Task: estimate the r2SCAN result for a BaSr2RhO5(001) slab [Immm, orthorhombic].
Answer: surface formation energy 1.09 J m-2

Task: estimate the PBEsol result for the (132) surface of LaTi7Ta8C16 [P-1].
Answer: surface formation energy 1.40 J m-2